First-principles data

Crystal  Case  Method  Remark  Isotropic ¹⁷⁷Hf hyperfine coupling a [MHz]  Axial ¹⁷⁷Hf hyperfine coupling b (A∥ = a + 2b) [MHz]
ferroelectric orthorhombic HfO2  strontium substitutional on hafnium, charge -1, spin 1/2, about C1 symmetry, nucleus: Hf with 7 O at 2.01 to 2.32 Å, 2.08 Å from the atom with the most spin  DD-PBE0 on HSE06 geometries  this charge is never the stable one; the electron may be partly the host's own; the isotropic part lacks core polarization  -23.3  -0.93